First-principles data

Crystal, Space group, Functional, Remark, Energy of mixing from Cs2SnI6 and Rb2SnI6 in the Fm-3m structure [meV/atom]
SnRbCsI6, F-43m, DFT (PBE), doubtful: the cell and its end members may not have kept one structure, 0.450